F at the Mo(110)/TiN(111) coincidence interface with N-terminated TiN, most stable site, one solute atom per 0.98 nm², matched at 14:13 surface cells, rotated by 0.8°, TiN strained by 0.2% and -2.7% by r2SCAN meta-GGA (remark: an idealized interface, with no sites tried inside the TiN) → shortest F–Mo interatomic distance involving the solute 2.07 Å, shortest F–N interatomic distance involving the solute 2.62 Å, Bader charge on the F solute atom -0.75 e, V_Voronoi of the F solute 14.1 Å³
fluorine at the Σ9 (221)[1-10] symmetric tilt grain boundary in bcc molybdenum, most stable site, one solute atom per 0.89 nm² by r2SCAN meta-GGA → shortest F–Mo interatomic distance involving the solute 2.19 Å, Bader charge on the F solute atom -0.81 e, V_Voronoi of the F solute 13.7 Å³